MgO (magnesia), Os replacing Mg (OsMg), charge -1, spin 1/2, about D4h symmetry, nucleus: Mg with 6 O at 2.07 to 2.16 Å, 2.94 Å from the atom with the most spin, mean of 8 alike
functional: DD-PBE0 on HSE06 geometries
remark: the isotropic part lacks core polarization
²⁵Mg isotropic hyperfine coupling constant: -0.26 MHz
anisotropic ²⁵Mg hyperfine coupling constant b (A∥ = a + 2b): -0.17 MHz